Task: estimate the hybrid DFT (HSE06) result for the (11-20) surface of CdHgTe2 [R3m] (7.0 Å film).
Answer: computed smallest direct gap 1.711 eV

Q: What does DFT (PBEsol) give for a (001)-oriented surface of TiN (titanium nitride) (film thickness 10.5 Å)?
A: The surface energy is 1.49 J/m².

Q: What does revPBE give for a (001)-oriented surface of rock-salt tin monophosphide [No. 225] (film thickness 16.8 Å)?
A: The density of states within about 0.2 eV of the Fermi level is 0.485 states/eV per atom.

Task: estimate the DFT (LDA) result for the (100) surface of Ag2NiSn [P4/nmm] (6.3 Å film) (remark: doubtful: it includes the strain energy of another functional's geometry).
Answer: surface energy 1.29 J/m²

Task: estimate the DFT (PBEsol) result for L12 LaPd3 (remark: doubtful).
Answer: density of states within about 0.2 eV of the Fermi level 0.243 states/eV per atom

Task: estimate the PW91 result for a (311)-oriented surface of Nb (niobium) (film thickness 4.5 Å).
Answer: density of states within about 0.2 eV of the Fermi level 1.307 states/eV per atom

Task: estimate the MACE-MPA-0 (machine-learned potential) result for a (11-20)-oriented surface of trigonal HfMoCN [No. 156] (film thickness 8.8 Å).
Answer: surface energy 2.06 J/m²

Task: estimate the PBE+D3(BJ) result for a two-dimensional structure of hexagonal NbSe2 (niobium diselenide) [No. 194] (4-layer).
Answer: cleavage energy 0.59 J/m²

Task: estimate the DFT (LDA) result for trigonal InAl2P2As [No. 156].
Answer: mean electronic relative permittivity 9.508

Q: What does DFT (PBE) give for CdS [I-4m2] (under -0.5% of biaxial strain in the (001) plane)?
A: The computed widest gap near the Fermi level is 1.026 eV and the computed gap between filled and empty levels is 1.026 eV.
As measured, unstrained CdS (wurtzite, P63mc) has a band gap of 2.42 eV (at Γ).

Task: estimate the DFT (PBEsol) result for a (11-20)-oriented surface of trigonal magnesium zinc oxide (MgZn2O3) [No. 156] (film thickness 4.8 Å).
Answer: electron affinity 3.74 eV

Q: What does PET-OMat-S (machine-learned potential) give for orthorhombic FeB (iron monoboride) [No. 63]?
A: The formation energy is -0.38 eV per atom.
In the lab, FeB (Pnma) shows a formation enthalpy of -17 kcal/mol, or -0.369 eV/atom (298 K).

Task: estimate the DFT (PBEsol) result for Ni(Ti)^{0} in tetragonal intermetallic BeTiNi2 [No. 123] (32 atoms per supercell).
Answer: density of states within about 0.4 eV of the Fermi level 0.637 states/eV per atom

Task: estimate the DFT (r2SCAN) result for cubic intermetallic Na3Au [No. 225].
Answer: volume 23.8 Å³ per atom

Task: estimate the DFT (PBEsol) result for a (001)-oriented surface of monoclinic intermetallic GaAl4 [No. 12] (film thickness 6.1 Å).
Answer: density of states within about 0.2 eV of the Fermi level 0.435 states/eV per atom

Task: estimate the DFT (r2SCAN) result for As substituting for Si in Ta4C3Si [P63/mmc] (16.7% As).
Answer: density of states within about 0.4 eV of the Fermi level 0.329 states/eV per atom

Q: What does DFT (PBEsol) give for a (11-20)-oriented surface of hexagonal tantalum indium selenide (TaInSe2) [No. 187] (film thickness 5.1 Å)?
A: The work function is 4.24 eV.

Q: What does PBE0@PBE give for a (010)-oriented surface of orthorhombic Si2P2O [No. 36] (film thickness 9.5 Å)?
A: The ionization energy is 6.02 eV.

Task: estimate the DFT (PBEsol) result for Mg3CdO4 [Pm-3m].
Answer: volume 10.6 Å³ per atom

Q: What does DFT (PBEsol) give for a (110)-oriented surface of tetragonal scandium indium aluminum nitride (Sc3InAlN5) [No. 107] (film thickness 8.9 Å)?
A: The ionization energy is 3.88 eV.

Task: estimate the MACE-MPA-0 (machine-learned potential) result for Cd substituting for Ga in Ti2GaAs3 [P-6m2] (1 in 4).
Answer: substitution energy 0.13 eV

Q: What does DFT (PBE) give for the (110) surface of chalcopyrite ZnSiP2 [I-42d] (7.6 Å film)?
A: The ionization energy is 5.54 eV.

Q: What does HSE06@PBE give for the (100) surface of CsLiTeO4 [I-4] (15.1 Å film)?
A: The electron affinity is 3.71 eV.

Task: estimate the DFT (PBE) result for triclinic Na2Ga2Si3GeO12 [No. 1] (remark: doubtful: it includes the strain energy of another functional's geometry).
Answer: energy of mixing from NaGaSi2O6 and NaGaGe2O6 in the C2/c structure 4.306 meV/atom

Q: What does DFT (PBEsol) give for orthorhombic intermetallic W3Al5 [No. 47]?
A: The density of states within about 0.4 eV of the Fermi level is 0.528 states/eV per atom.

Task: estimate the vdW-DF2 result for a (100)-oriented surface of orthorhombic cobalt copper germanide (CoCuGe2) [No. 31] (film thickness 8.7 Å) (remark: doubtful: it includes the strain energy of another functional's geometry).
Answer: surface energy 0.91 J/m²

Task: estimate the DFT (r2SCAN) result for K4ZnAsP [R3m] (remark: doubtful).
Answer: mean electronic relative permittivity 4.399

Task: estimate the r²SCAN+rVV10 result for Cr(Mo) in hexagonal molybdenum vanadium selenide (MoVSe4) [No. 187] (site fraction 1/4).
Answer: density of states within about 0.4 eV of the Fermi level 0.167 states/eV per atom, spin polarisation near the Fermi level -25.58 %, net spin moment of the cell 3.932 μB and largest spin moment on one atom 1.085 μB

Task: estimate the DFT (PBEsol) result for Va(K)^{0} in tetragonal potassium manganese vanadium oxide (K2MnV2O7) [No. 113] (24-atom supercell, elemental reference states).
Answer: formation energy 2.98 eV

Task: estimate the DFT (LDA) result for HfTiO4 [I41md] (remark: doubtful: it includes the strain energy of another functional's geometry).
Answer: energy of mixing from TiO2 and HfO2 in the P42/mnm structure 21.53 meV/atom

Q: What does PET-OMat-S (machine-learned potential) give for Os2CrFeSb6As2 [Cm]?
A: The formation energy is 0.00 eV per atom.

Task: estimate the DFT (r2SCAN) result for monoclinic titanium carbide (Ti4C3) [No. 12] (biaxially strained by +3% in the (10-10) plane).
Answer: density of states within about 0.4 eV of the Fermi level 0.600 states/eV per atom